crystal & space group & theory & volume per atom [Å³ per atom] \\
\hline
tetragonal Ir$_{2}$Ag & I4/mmm & PET-OMAD-S (machine-learned potential) & 15.0 \\